DFT results

Compound & Space group & Theory & Remark & Energy of mixing from Sn2GeTe3 and Sn2PbTe3 in the P-3m1 structure [meV/atom] \\
\hline
monoclinic PbSn$_{4}$GeTe$_{6}$ & #12 & PBE & doubtful: it includes the strain energy of another functional's geometry & 6.313 \\